N2O on Si(111) whose top Si atoms each carry one Cl (non-dissociative adsorption, θ = 0.87 nm⁻²) was studied in r2SCAN+rVV10, where its closest nonbonded contact between adsorbate N and surface Cl equals 3.37 angstrom, its largest Δr(N–O) upon adsorption equals 0.001 angstrom and its largest adsorption-induced change in N-N bond length equals 0.000 angstrom.